First-principles data

According to RPBE, adsorbed Pd cluster of size n = 6 on Mo(110) (not reacted with the substrate) (remark: the same calculation in r2SCAN+rVV10 missed its lab check) has an energy of the heaped or upright form less the flat-lying form of 1.68 eV.
At the transition-state theory on HSE06-D3(BJ)//r2SCAN+rVV10 level, bis(ethylcyclopentadienyl)ruthenium adsorbed on a full inhibitor layer of (dimethylamino)trimethylsilane (bound by SiMe3(NMe2) + H* → SiC3H9* + C2H7N; 2.0 per nm²), less one molecule per cell, on β-Si3N4(0001) with 6.0 OH and 6.0 NH per nm² (1.50 nm² cell, gas at 10 Pa) (remark: not checked against measurements; the slab has a lower form; with estimated vibrations) shows a lg θ_eq for molecular adsorption at 250 °C, with no reactions considered of -3.9.
At the rev-vdW-DF2 with HSE06 band edges level, Mn replacing Zn in IGZO (ZnInGaO4) in R3m (atoms exchanged with reservoirs of the pure elements) (remark: not checked against measurements) shows an energy of defect formation with the Fermi level at the gap centre of -1.21 eV and a thermodynamically stable charge state at E_F = E_VBM + E_g/2 of 2 e.
At the r2SCAN+SOC level, Li2LaTa2O7 in I4/mmm (r2SCAN structure) shows a ballistic-limit conductance per cross-sectional area, current crossing the (001) plane of 0.00564 ×10¹⁵ S/m², a ballistic-limit conductance per cross-sectional area, current crossing the (100) plane of 0.234 ×10¹⁵ S/m², a ballistic-limit conductance per cross-sectional area, current crossing the (110) plane of 0.247 ×10¹⁵ S/m², a ballistic-limit conductance per cross-sectional area, current crossing the (101) plane of 0.229 ×10¹⁵ S/m² and a ballistic-limit conductance per cross-sectional area, current crossing the (111) plane of 0.244 ×10¹⁵ S/m².